crystal  symmetry  system  functional  result
ordered Ge0.5SiSn0.5C(0 1 0) surface  Cm  3.5 Å thick film  DFT (PBE)  electron affinity 3.68 eV
NbWO4(1 0 0) surface  P-42_1m  7.4 Å thick film  DFT (PBEsol)  surface energy 1.36 J/m2